1. a free-standing (101) film of 8 cation layers cut from polar orthorhombic (Pca21) ZrO2, polar axis c, with 3 HCl taken up on each face per 37 Å² cell: r²SCAN+rVV10 (remark: not checked against measurements) bulk energy of the parent phase with respect to monoclinic P21/c bulk 34.8 meV per cation
2. t-HfO₂ (101) slab in vacuum (P42/nmc, 5 cation layers), hkl in the 3.6 × 3.6 × 5.2 Å cell setting, 5 H₂O/45 Å² adsorbed on each face: r²SCAN on r²SCAN+rVV10 geometries (remark: not checked against measurements) bulk energy of the parent phase with respect to monoclinic P21/c bulk 147.5 meV per cation
3. a free-standing (001) film of 6 cation layers cut from tetragonal (P42/nmc) Hf0.5Zr0.5O2, indexed on a 3.6 × 3.6 × 5.2 Å cell, Hf and Zr in alternate planes, with 2 HF taken up on each face per 26 Å² cell: r²SCAN on r²SCAN+rVV10 geometries (remark: not checked against measurements) bulk energy of the parent phase with respect to monoclinic P21/c bulk 113.7 meV per cation